DFT results

We ran DD-PBE0 on HSE06 geometries on a defect pair of a substitutional bismuth dopant and a substitutional carbon dopant in Si (silicon) (charge 0, spin 1/2, about C3v symmetry, nucleus: Si with 4 Si at 2.33 to 2.36 Å, 6.46 Å from the atom with the most spin, mean of 3 alike) (remark: the isotropic part lacks core polarization) and found that its isotropic ²⁹Si hyperfine coupling a is -2.69 MHz and its axial ²⁹Si hyperfine coupling b (A∥ = a + 2b) is -0.72 MHz.
We ran DD-PBE0 on HSE06 geometries on calcium at the silicon position in 4H-silicon carbide [P63mc, hexagonal] (4H polytype, charge 0, spin 1, on the quasi-cubic site of Si, about Cs symmetry, nucleus: Si with 4 C at 1.85 to 1.88 Å, 1.85 Å from the atom with the most spin, mean of 2 alike) (remark: the isotropic part lacks core polarization) and found that its isotropic ²⁹Si hyperfine coupling a is 11.9 MHz and its axial ²⁹Si hyperfine coupling b (A∥ = a + 2b) is -0.11 MHz.